* tetragonal cadmium diarsenide (I4₁22), temperature: 300: r2SCAN+rVV10 c-axis lattice thermal conductivity at 300 K from the Boltzmann transport equation with r2SCAN 5.51 W m-1 K-1